Computed values

Ga$_2$LaO$_6$Y in #155 by MACE-MPA-0 (machine-learned potential) (remark: doubtful: the cell and its end members may not have kept one structure) → energy of mixing ΔE$_{mix}$ (reference states: GaYO$_3$ and GaLaO$_3$, both in space group R-3c) 3.899 meV/atom